Simulation summary

We ran transition-state theory on r2SCAN+rVV10 (no better than guessing on published processes) on the initial uptake of tricarbonyl(trimethylenemethane)ruthenium after the inhibitor aniline (100 Pa; a full layer wherever it stays) on unterminated Ru(0001) vs. β-Si3N4(0001) functionalized with OH at 6.0/nm² and NH at 6.0/nm² (p_precursor = 10 Pa) (remark: this method missed its lab check on sticking probabilities; first steps on ideal surfaces, not a film's selectivity; the slab has a lower form; this approach missed its lab check on selectivity; uptake on Ru(0001) may be too high; uptake on hydroxylated Si3N4 may be too low) and found that its lg of the uptake rate on Ru(0001) relative to that on hydroxylated Si3N4, at 150 °C is 14.7 and its lg of the uptake rate on Ru(0001) relative to that on hydroxylated Si3N4, at 250 °C is 13.7.